Calculations on the Hf-terminated SrHfO3(010)/Ag(111) interface with r²SCAN+rVV10 with HSE06 band edges yield an E_c − E_F at the interface of 2.58 eV. Calculations on Im-3m Nb(100) on I41/amd Mg2NF(001) with r²SCAN+rVV10 with HSE06 band edges (remark: this method failed a lab check: a barrier's change between two metals on one substrate) yield an E_c − E_F at the interface of 0.667 eV and an E_F − E_v at the interface of 3.01 eV. With r²SCAN with HSE06 band edges, we obtain for TiSi2 on top of AlP(110) (remark: this method failed a lab check: a barrier's change between two contacts on one III–V crystal; this method failed a lab check: a barrier's change between two nitrides or other such compounds on Si or Ge) an E_c − E_F at the interface of 0.587 eV and an E_F − E_v at the interface of 1.67 eV. Calculations on a hexagonal Ru(0001)/cubic antiperovskite Ca3PN(110) stack with r²SCAN+rVV10 with HSE06 band edges (remark: this method failed a lab check: a barrier's change between two metals on one substrate) yield an E_c − E_F at the interface of 1.65 eV and an E_F − E_v at the interface of -0.0330 eV. Calculations on a hexagonal TaB2(0001)/palmierite-type Sr3V2O8(0001) stack with r²SCAN+rVV10 with HSE06 band edges (remark: this method failed a lab check: a barrier's change between two metals on one substrate) yield an E_c − E_F at the interface of 0.439 eV and an E_F − E_v at the interface of 4.79 eV. Calculations on Cmcm BaPd(010) on P21/c ZrO2(110) with r²SCAN+rVV10 with HSE06 band edges (remark: this method failed a lab check: a barrier's change between two metals on one substrate) yield an E_c − E_F at the interface of 0.807 eV and an E_F − E_v at the interface of 4.39 eV. Calculations on a TaN(10-11) (P-6m2)/tetragonal BaSe3(100) stack, lattice match 3 with r²SCAN+rVV10 with HSE06 band edges (remark: this method failed a lab check: a barrier's change between two metals on one substrate) yield an E_c − E_F at the interface of 1.54 eV and an E_F − E_v at the interface of 0.317 eV. With r²SCAN with hybrid band edges, we obtain for the LaPO4/GaN heterojunction (remark: a learned potential made the glass; this method failed a lab check: barrier for electrons) an electron barrier height of 3.29 eV. With r²SCAN+rVV10 with HSE06 band edges, we obtain for a cubic HfN(100)/c-BN(100) stack (remark: this method failed a lab check: a barrier's change between two metals on one substrate) an E_c − E_F at the interface of 2.11 eV and an E_F − E_v at the interface of 3.68 eV. With r²SCAN with HSE06 band edges, we obtain for TaN on top of InAlP2(001) (remark: this method failed a lab check: a barrier's change between two contacts on one III–V crystal; this method failed a lab check: a barrier's change between two nitrides or other such compounds on Si or Ge) an E_c − E_F at the interface of 1.46 eV and an E_F − E_v at the interface of 0.775 eV. With r²SCAN+rVV10 with HSE06 band edges, we obtain for Im-3m Na(100) on Fm-3m GeTe(100) (remark: this method failed a lab check: a barrier's change between two metals on one substrate) an E_c − E_F at the interface of -0.0437 eV and an E_F − E_v at the interface of 0.325 eV. With r²SCAN+rVV10 with HSE06 band edges, we obtain for Fd-3m LiGa(110) on F-43m CdSe(110), fit 2 (remark: this method failed a lab check: a barrier's change between two metals on one substrate) an E_c − E_F at the interface of -0.414 eV and an E_F − E_v at the interface of 1.80 eV. With r²SCAN+rVV10 with HSE06 band edges, we obtain for monolayer WS2 contacted by RuAl(110) (remark: this method failed a lab check: a barrier's change between two contacts, against spectra) an E_c − E_F at the interface of 0.848 eV and an E_F − E_v at the interface of 1.22 eV. Calculations on a tetragonal Co2B(110)/orthorhombic MoO3(100) stack with r²SCAN+rVV10 with HSE06 band edges (remark: this method failed a lab check: a barrier's change between two metals on one substrate) yield an E_c − E_F at the interface of 0.254 eV and an E_F − E_v at the interface of 2.95 eV. Calculations on RuO2 on SiGe(001) with r²SCAN with HSE06 band edges (remark: this method failed a lab check: a barrier's change between two nitrides or other such compounds on Si or Ge) yield an E_c − E_F at the interface of 0.735 eV and an E_F − E_v at the interface of 0.300 eV. With r²SCAN+rVV10 with HSE06 band edges, we obtain for a tetragonal Sn(100)/orthorhombic SrHfO3(001) stack (remark: this method failed a lab check: a barrier's change between two metals on one substrate) an E_c − E_F at the interface of 1.82 eV and an E_F − E_v at the interface of 3.92 eV. With r²SCAN+rVV10 with HSE06 band edges, we obtain for P63/mmc Co(0001) on P63mc CuI(0001)B, fit 3 (remark: this method failed a lab check: a barrier's change between two metals on one substrate) an E_c − E_F at the interface of 1.97 eV and an E_F − E_v at the interface of 0.626 eV. With r²SCAN+rVV10 with HSE06 band edges, we obtain for a fcc Cu(100)/tetragonal SnO(001) stack (remark: this method failed a lab check: a barrier's change between two metals on one substrate) an E_c − E_F at the interface of -0.181 eV and an E_F − E_v at the interface of 0.423 eV. With r²SCAN with HSE06 band edges, we obtain for Ru on Ge(001) an E_c − E_F at the interface of 0.601 eV and an E_F − E_v at the interface of 0.0516 eV. Experimentally, Ru on Ge has a Schottky barrier for electrons of 0.38 eV (300 K, n-type). Calculations on a B2 ErMg(110)/TiO2(110) (P42/mnm) stack with r²SCAN+rVV10 with HSE06 band edges (remark: this method failed a lab check: a barrier's change between two metals on one substrate; 4f levels left out) yield an E_c − E_F at the interface of 0.352 eV and an E_F − E_v at the interface of 3.02 eV. With r²SCAN+rVV10 with HSE06 band edges, we obtain for a tetragonal WSi2(101)/trigonal Se(10-10) stack (remark: this method failed a lab check: a barrier's change between two metals on one substrate) an E_c − E_F at the interface of 0.241 eV and an E_F − E_v at the interface of 1.33 eV. Calculations on C2/m Ni3Sn4(20-1) on Pbcn MgTe2O5(010) with r²SCAN+rVV10 with HSE06 band edges (remark: this method failed a lab check: a barrier's change between two metals on one substrate) yield an E_c − E_F at the interface of 0.811 eV and an E_F − E_v at the interface of 2.46 eV. Calculations on Al on top of AlGaAs2(001) with r²SCAN with HSE06 band edges (remark: this method failed a lab check: a barrier's change between two contacts on one III–V crystal; this method failed a lab check: a barrier's change between two nitrides or other such compounds on Si or Ge) yield an E_c − E_F at the interface of 0.962 eV and an E_F − E_v at the interface of 0.777 eV. With r²SCAN+rVV10 with HSE06 band edges, we obtain for a bcc Nb(110)/trigonal BaMg2P2(10-11) stack (remark: this method failed a lab check: a barrier's change between two metals on one substrate) an E_c − E_F at the interface of 0.101 eV and an E_F − E_v at the interface of 1.66 eV.